Calculated properties

KCrCoP2 [No. 119], double counting: fixed, kelvin: 600 | PBEsol+DMFT at 600 K with a fixed double counting | magnetic-ion contribution to the states at the poorer edge of the DMFT gap (0 if there is no gap or a wide band sets it): 0.0 %
NiIrPS3 [P21], double counting: following, kelvin: 600 | PBEsol+DMFT at 600 K, paramagnetic | paramagnetic bandgap Eg calculated with DMFT: 0.0 eV | ratio of the DMFT effective mass to the band mass: 1.6 | Sommerfeld coefficient γ per formula unit from DMFT: 9.2 mJ/(mol K²) | largest dynamically screened local magnetic moment along a single axis in the paramagnetic phase (DMFT): 0.4 Bohr magnetons | largest instantaneous local magnetic moment along one axis from DMFT: 1.04 Bohr magnetons